- Cd₆Hg₁₂Zn₃Te₁₉I₂ [P1], far pair: PET-MAD-S 1.6+D3(BJ) (machine-learned potential) (remark: doubtful: the cells may differ in a second way, such as a distortion that only some of them made, so their differences needn't come from the stated change) energy of the pair relative to the two isolated defects -0.025 eV